According to perturbation theory (r²SCAN), orthorhombic calcium bismuth tantalate has an optical dielectric constant (AMSET input) of 5.2.
At the r²SCAN+rVV10 level, LiAlAs2O7 (C2, no. 5) shows a density of 4.18 g/cm³, an E_hull (compound itself excluded from the hull) of -1 meV per atom and a cohesive energy (E_coh) of 4.89 eV per atom. In experiments on LiAlAs2O7 (monoclinic), the density is 4.146 g/cm³ (calculated from lattice parameters, X-ray).